Simulation summary

[r2SCAN with half a core hole] amorphous Ga-Zn oxide (Ga:Zn = 5:1), O atom (neighbours Ga at 1.82 Å (which has 4 O), Ga at 1.91 Å (5 O), Ga at 2.01 Å (6 O)), defect-free, quenched sample 7, 1 eV broadening, energy scale calibrated to ZnO's measured peak (remark: such values missed their lab check; a learned potential made the glass): photon energy at which the O K-edge absorption cross section first reaches 0.25 Mb = 533.00 eV, center of gravity of the O K-edge absorption from 528 to 548 eV = 539.52 eV, location of the 1st of 3 maxima in the O K-edge absorption cross-section = 535.4 eV, O K-edge absorption peak energy (2nd of 3 peaks) = 538.7 eV, position of the 3rd of 3 oxygen K-edge X-ray absorption peaks = 540.0 eV
[PBEsol] aminated monoclinic HfO2(001), with 3.8 bridging NH2 and 3.8 bridging OH per nm², band of the twist of NH2 bonded to two Hf (mixed with the wag of NH2 bonded to two Hf; 2 modes per cell) at the reacting site before the step N-H* + MoO2Cl2 → N-MoO2Cl* + HCl, 1.1 nm² cell (remark: not checked against measurements): integrated IR absorption intensity per cell, polarised along the surface normal = 2.2 km/mol
[DD-PBE0 on HSE06 geometries] cubic yttrium oxide in Ia3̄, N_O-Hf_Y complex, charge +1, spin 1/2, on the Y site with 6 O at a mean 2.28 Å, about C1 symmetry, nucleus: O with 4 Y at 2.21 to 2.34 Å, 4.66 Å from the atom with the most spin: isotropic hyperfine parameter a for ¹⁷O = -4.93 MHz, anisotropic ¹⁷O hyperfine coupling constant b (A∥ = a + 2b) = -2.07 MHz, quadrupolar coupling constant χ of oxygen-17 = -0.83 MHz, local spin population from Voronoi analysis = 0.011 electrons
[DD-r2SCAN] diamond cubic Si in Fd-3m, Bi on Si's site next to Sb on Si's site, net spin 1 μB at charge +1 and 0 μB at charge 0 (remark: it has rearranged away from the named sites; the pair isn't bound at some charges): donor level (1+/0) above E_v = 0.88 eV, donor ionization energy (1+/0) = 0.26 eV
[HSE06 on r2SCAN+rVV10 geometries] In-doped layered hexagonal GaN (16.7% of cation sites, layers held flat), pinned to the wurtzite polymorph's (0001) surface mesh, biaxial in-plane strain of +3%, cation disorder from a single Ga₄₀In₈N₄₈ SQS (remark: this method missed its lab check): computed E_gap (counting any defect levels) = 2.39 eV
[r2SCAN] amorphous Mo₂C with one added Ge atom, initial guess: largest voids, structure relaxed, mean across sites (remark: a learned potential made the glass): net Bader charge on Ge in the relaxed resting position = -0.45 e, Bader volume of Ge at rest = 14.9 Å³, on-site magnetic moment of germanium in its relaxed configuration = 0 Bohr magnetons, d_min(Ge–X) at rest, X = any neighbouring atom = 2.36 angstrom
[r2SCAN] tungsten diselenide, Se knock-on, 2H, 3-fold W-coordinated PKA, 150 atoms, T = 0 K, r2SCAN+rVV10 lattice constants, PKA direction [-1 0.24 0.76 0.03] at 38° to a bond, impact parameter 1.0 Å on the Se atom 3.1 Å ahead, one run, E_PKA = 27.1 eV (remark: not checked against measurements): maximum potential energy along the trajectory relative to the perfect crystal = 20.35 eV
[harmonic transition-state theory on rev-vdW-DF2] reaction Ir(EtCp)(chd)* → Ir(cyclo[CH2CHCHCHCHCH])(EtCp)* + H* on Ir(111) precovered with 5.6 NH per nm², 1.61 nm² cell, chd: 1,3-cyclohexadiene (remark: this method missed its lab check on clean surfaces' barriers; the layer rearranges into a lower form than its reference; counts from the reactant's rearranged layer; the search may have missed a lower arrangement of the layer; may be too fast, as any rise to the separated fragments isn't counted): log10(k_1/s⁻¹), forward step, T = 200 °C = 2.3, log10(k_1/s⁻¹), forward step, T = 300 °C = 4.2, log10(k_1/s⁻¹), forward step, T = 400 °C = 5.5
[r2SCAN on r2SCAN+rVV10 geometries] a-Si₄O₅N₂, reaction Si-O + H2 → Si-H + H-O of one molecule with one Si-O bond, a single typical 1.65 Å bond between the attacked Si (bound to 2 O, 2 N) and the leaving O (bound to 2 Si, bond angle 139°) (remark: not checked against measurements; a learned potential made the glass): pre-reactive complex energy relative to the separated reactants (free molecule and empty glass) = 0.24 eV
[PBEsol] rutile SnO2 in P42/mnm, P on O's site, charge +3, P relaxed off the site, like an interstitial beside a vacancy: P self-force constant along the softest principal axis = 18.5 eV/Å², intermediate principal value of the onsite force-constant tensor Φ_ii of the phosphorus atom = 22.2 eV/Å², on-site force constant of P along the stiffest direction = 29.4 eV/Å²
[HSE06 on r2SCAN geometries] amorphous In-Ga-Zn oxide (In:Ga:Zn = 1:1:4), Zn atom (bonded to 4 O; 3.87 Å from the defect) at an O vacancy (charge +2; the missing O was bonded to 2 In and 2 Zn; nearest metals Zn at 2.2 Å, Zn at 2.2 Å, Ga at 2.7 Å, In at 2.8 Å and In at 2.9 Å) (remark: such values missed their lab check; a learned potential made the glass): ⁶⁷Zn quadrupole coupling C_Q (eQV_zz/h) = 19.0 MHz
[rev-vdW-DF2] elementary step SiH₄* → SiH₃* + H* on O-covered Ru(101̄5) with 8.9 preadsorbed O atoms per nm², 1.35 nm² surface supercell (remark: not checked against measurements; the layer rearranges into a higher form than its reference, and a lower one may exist; it may split as it lands; the search may have missed a lower arrangement of the layer): energy of reaction with all species adsorbed separately = -0.79 eV
[r2SCAN] Ga-Zn-O in the amorphous phase (Ga:Zn at. ratio 1:1), Zn atom (bonded to 4 O; 2.80 Å from the defect) at interstitial H (charge +1; as a hydroxyl; nearest metals Zn at 2.5 Å, Ga at 2.5 Å, Ga at 2.5 Å, Ga at 2.6 Å and Zn at 2.8 Å) (remark: such values missed their lab check; a learned potential made the glass; includes a lasting rearrangement of the glass): ⁶⁷Zn quadrupole coupling C_Q (eQV_zz/h) = -12.1 MHz, asymmetry parameter η of the electric field gradient tensor = 0.81
[r2SCAN] amorphous In-Ga oxide (In:Ga = 1:5), In atom (with a share of the trapped electrons; neighbours O at 2.15, 2.17 and 2.23 Å; nearest metal In at 2.86 Å; 3.82 Å from the defect) at interstitial H (charge -1; as a hydroxyl; nearest metals Ga at 2.5 Å, Ga at 2.6 Å, Ga at 2.8 Å, Ga at 3.0 Å and Ga at 3.2 Å) (remark: such values missed their lab check, which had only other elements; a learned potential made the glass; metals trap two of the electrons, and in HSE06 such forms are almost never as stable as charge +1; includes a lasting rearrangement of the glass): QCC C_Q for In-115 = -291 MHz, asymmetry parameter η of the electric field gradient tensor = 0.85
[LAK on r2SCAN geometries] anatase TiO₂ (I41/amd) with H/(H+O) = 3.12% (1.8×10²¹ cm⁻³), periodic dopants in the neutral charge state, lattice vectors of the r2SCAN-relaxed undoped host, spin-orbit effects omitted (remark: the same calculation in HSE06 missed its lab check): optical (conductivity) effective mass of electrons = 1.33 m_0, Drude plasma frequency = 1.38 eV
[HSE06 on r2SCAN geometries] Ga-Zn-O in the amorphous phase (Ga:Zn at. ratio 1:5), O atom (bonded to 4 Zn at 1.87 to 2.12 Å), defect-free, melt-quenched sample 6 (remark: such values missed their lab check; a learned potential made the glass): NQCC C_Q for ¹⁷O = 2.53 MHz
[HSE06 ΔSCF on r2SCAN geometries] In-Zn-O in the amorphous phase (In:Zn at. ratio 1:1), Zn atom (neighbours O at 1.93, 1.97 and 2.20 Å; H at 1.59 Å; nearest metal Zn at 2.78 Å; 1.59 Å from the defect) at an O vacancy with one H 2.2 Å away (charge -1; as H on metal; the missing O was bonded to 2 In and 1 Zn; the metals nearest to the vacant site are In at 1.6 Å, In at 1.8 Å, Zn at 2.3 Å, In at 3.2 Å and In at 3.3 Å) (remark: not checked against measurements; a learned potential made the glass; the structure isn't a minimum in HSE06; it may ionize in a larger cell; metals trap two of the electrons, and in HSE06 such forms are almost never as stable as charge +1; without the cell's charged background, about 0.2 eV higher per unit of positive charge): Zn 2p binding energy relative to the average for zinc in the defect-free film = 0.30 eV
[r2SCAN] regular C-C bond near the SiO₂/4H-SiC interface (polar faces, model 4), 1.1 Å into the 4H-SiC from interface 1, the Si face, (0001), of 4H-SiC against SiO2, total charge 0, reaction: C-C + H2S → C-SH + H-C (remark: one path at one site in one model; an end point may not be fully relaxed; the path dips below its end; not checked against measurements): energy of the reaction-path end point relative to the neutral site and H₂S at infinite separation = 2.83 eV
[PBEsol] a-Ti₅₄N₃₆O₁₀, melt-quench model (remark: one sample is partly crystalline; a learned potential made the glass): minimum O–O pair distance r_min = 2.44 angstrom, minimum O–N pair distance r_min = 2.49 angstrom, minimum O–Ti pair distance r_min = 1.86 angstrom, minimum N–N pair distance r_min = 2.50 angstrom, minimum N–Ti pair distance r_min = 1.83 angstrom, minimum Ti–Ti pair distance r_min = 2.44 angstrom
[r2SCAN+rVV10] α-cristobalite SiO2(101) with 4.9 single silanols per nm², band of the rock of CH3 bonded to N (mixed with the antisymmetric deformation of CH3 bonded to N; the highest in wavenumber of 3 such; 3 modes per cell) at the reacting site after the step O-H* + HfCp(NMe2)3 → O-Hf(NMe2)3* + CpH, 1.6 nm² cell (remark: such values missed their lab check in r2SCAN+rVV10; the product may have lower forms): ω_harm (lowest mode of the band) = 1250 cm⁻¹, ν̃_harm of the band's highest-wavenumber component = 1281 cm⁻¹, harmonic frequency (E ⊥ surface) = 1279 cm⁻¹, harmonic frequency ω as probed by a surface-parallel IR field = 1270 cm⁻¹
[HISS] interstitial B near the interface of HfO2/SiO2 on Si(001) (model 2), 0.0 Å into the amorphous SiO2 from interface 3, the second interface of SiO2 with HfO2, bonded to 2 O at charge +3, bonded to 2 Hf + 1 O at charge -1 (remark: one site in one model; shallow levels aren't counted; includes a wider rearrangement of the stack; the defect moves or rebonds away from this site; its depth differs with its charge): charge state stable for all Fermi levels in the Si band gap = 1 e
[harmonic transition-state theory on rev-vdW-DF2] reaction Rh(MeCp)(chd)* + H* → Rh(chd)* + MeCpH* on Rh(211), MeCpH: 1-methylcyclopentadiene, chd: 1,3-cyclohexadiene (remark: this method missed its lab check on barriers; the saddle is only one stage's, and another may be higher; a lower path, on which other bonds change too, may exist; DFT didn't follow the whole path): log10 of the reverse reaction rate per site in s⁻¹ at unit coverages and 300 °C = -10.2
[r2SCAN] Cr at the coincidence interface of Ru(0001) with Ta-terminated WC-type TaN(0001), most stable site, one solute atom per 1.01 nm², matched at 16:13 surface cells, rotated by 13.9°, TaN strained by 2.2% and 2.2% (remark: an idealized interface, with no sites tried inside the TaN): nearest Ru neighbor distance of the Cr solute = 2.51 angstrom, Bader partial charge of the Cr impurity atom = 0.86 e, Hirshfeld magnetic moment of the Cr solute = 2.00 Bohr magnetons, Voronoi volume V_V of solute Cr = 13.3 Å³
[LAK on r2SCAN geometries] In-Zn-O in the amorphous phase (In:Zn at. ratio 1:5), H atom (neighbours Zn at 1.66 Å (which has 3 O), Zn at 1.68 Å (3 O); nearest O at 2.60 and 2.76 Å) at interstitial H (charge -1; as H on metal; nearest metals Zn at 1.7 Å, Zn at 1.7 Å, Zn at 2.9 Å, Zn at 3.1 Å and Zn at 3.2 Å) (remark: such values missed their lab check, which had only other elements; a learned potential made the glass; usually not the lowest form at this charge): ²H quadrupole coupling constant C_Q = 0.058 MHz, asymmetry parameter η of the electric field gradient tensor = 0.56
[r2SCAN-D4//ωB97X-D3(BJ)] gas-phase dissociative electron attachment e⁻ + Mg(SiMe3)Cl → Mg(SiMe3) + Cl⁻ (remark: not checked against measurements): 0 K thermochemical threshold energy = 1.26 eV
[r2SCAN+rVV10] bare Re(0001) surface, reaction H2O → OH* + H* (dissociative adsorption), surface cell area 1.05 nm²: transition-state interatomic distance of the H–O bond broken in the reaction = 1.38 angstrom, lower bound on the imaginary vibrational wavenumber of the transition state = 1292 cm⁻¹
[ωB97M-V//ωB97X-D3(BJ)] gas-phase formation of TaH₃Cl₂ and CH₄ from TaH₂(CH₃)Cl₂ and H₂ by protonolysis: Eckart tunnelling factor κ at 100 °C for the highest TS = 2, Eckart tunnelling factor κ at 200 °C for the highest TS = 1.5, Eckart tunnelling factor κ at 300 °C for the highest TS = 1.3, Eckart tunnelling factor κ at 400 °C for the highest TS = 1.2
[r2SCAN] TaC in Fm-3m, P trapped at a vacancy of C (remark: not checked against measurements; the small cell strains the interstitial, raising its energy): log10 of the vacancy-to-host-atom ratio at which half of the phosphorus is trapped at 100 °C = -73.5, log10 of the vacancy-to-host-atom ratio at which half of the phosphorus is trapped at 400 °C = -40.3, log10 of the vacancy-to-host-atom ratio at which half of the phosphorus is trapped at 800 °C = -24.8
[HSE06 ΔSCF on r2SCAN geometries] wurtzite gallium nitride in P6₃mc, Sc_Ga-Al_Ga complex, charge 0, atom: N with 1 Al at 1.88 Å, 2 Ga at 1.94 Å and 1 Sc at 2.07 Å, 1.9 Å from the defect (remark: such values missed their lab check): N 1s XPS chemical shift relative to the defect-free host = -0.49 eV
[HSE06 on r2SCAN+rVV10 geometries] polar orthorhombic (Pca21) HfO₂ with Ti on 6.25% of the cation sites, biaxially strained (+2%) (001) film, single Hf₃₀Ti₂O₆₄ SQS, coherent polarization reversal, O-crossing path through Pbcm (cation planes traversed) (remark: not checked against measurements): energy barrier to polarisation reversal, ΔE_b = 205.8 meV per formula unit
[r2SCAN] a-InGaZnO (In:Ga:Zn = 5:1:6), O atom (bonded to 1 In and 3 Zn; 3.07 Å from the defect) (the higher in coupling of 2 such) at an O vacancy (charge 0; the missing O was bonded to 4 Zn; nearest metals Zn at 1.5 Å, Zn at 1.6 Å, Zn at 1.7 Å, Zn at 2.9 Å and Zn at 3.2 Å) (remark: such values missed their lab check; a learned potential made the glass): NQCC C_Q for ¹⁷O = 1.67 MHz, asymmetry parameter η of the electric field gradient tensor = 0.32
[harmonic transition-state theory on RPBE//rev-vdW-DF2] the reaction CoCp(CO)2* → Co(CO)2* + (Cp)* on Si-terminated CoSi2(111) precovered with 8.1 H per nm², 1.49 nm² cell (remark: the layer has a lower arrangement that the search missed; DFT didn't follow the whole path; may be too fast, as any rise to the separated fragments isn't counted; the reactant is unbound in this method, so this means little): log10(k_1/s⁻¹), forward step, T = 200 °C = 4.9, log10(k_1/s⁻¹), forward step, T = 300 °C = 6.3, log10(k_1/s⁻¹), forward step, T = 400 °C = 7.3